Computed values

According to DFT-r2SCAN, Ge2N2O (Cmc21, no. 36) ((001) in-plane biaxial strain of +1.6%) has an elastic strain energy of 4.778 meV per atom and a ⟨σ∥⟩ (tension positive) of 3.481 GPa.

According to DFT-PBEsol, ZrMoN (P4/nmm) (at 8 GPa) (remark: without LO-TO splitting) has an ω_max(Γ) of 594 cm-1.

According to DFT-HSE06, In6AlAsSb6 (Imm2) has a calculated energy gap of 0.33 eV.

According to DFT-PBEsol, CdZn3S3Se (R3m) has a directional harmonic mean hole mass ⟨1/mh*⟩⁻¹ of 0.336 m_e, a Voigt–Reuss–Hill shear modulus of 27.35 GPa, an aggregate Young's modulus Y (VRH) of 72.65 GPa, an elastic modulus C11 of 114.7 GPa and an elastic modulus C12 of 53.44 GPa.

At the MACE-MPA-0 (machine-learned potential) level, Ga2BiSbO8 (Immm, no. 71) shows a frequency of the lowest Γ-point optical mode (negative values denote imaginary frequencies) of 78.47 cm-1.

According to DFT-HSE06, CsPbTlCl6 (P312) (+2% biaxial strain in the (11-20) plane, other dimensions held) has a calculated direct gap Eg,dir of 3.161 eV.

According to HSE12+SOC, LuMo5 (P4/mmm, no. 123) (+1% axial strain along [100] at fixed cross-section) has a near-Fermi-level density of states (DOS, window half-width ≈ 0.2 eV) of 0.577 states/eV per atom, an elastic strain energy of 2.004 meV per atom and a uniaxial tensile stress (negative in compression) of 3.743 GPa.

At the r2SCAN+D3(BJ) level, CdHg3O4 (Pm) (+1% biaxial strain in the (010) plane) shows a volume per atom of 15.4 A^3/atom.

According to OFR2, NbZn (P4/mmm, no. 123) has a volume per atom of 15.6 A^3/atom.

At the DFT (LDA) level, Ca3W2N6 (I4/mmm, no. 139) ((001) in-plane biaxial strain of -3.6%) shows a near-Fermi-level density of states (DOS, window half-width ≈ 0.4 eV) of 0.108 states/eV per atom.

According to DFT (LDA), HfAuAl (F-43m, no. 216) has an elastic modulus C44 of 77.58 GPa, a Hill-averaged Poisson ratio of 0.302, a longitudinal wave speed cL in a polycrystal of 4.521 km s⁻¹, a polycrystalline shear wave velocity of 2.410 km s⁻¹ and a θD^el of 297.2 K.

According to DFT-PBEsol, Cd3HgSe4 (P-43m) has a frequency of the lowest Γ-point optical mode (negative values denote imaginary frequencies) of 27.74 cm-1, a direction-averaged lattice contribution to the thermal conductivity at 300 K of 2.599 W/(m K) and a lattice thermal conductivity (κxx + κyy + κzz)/3 at 300 K with one isotope per element of 2.624 W/(m K).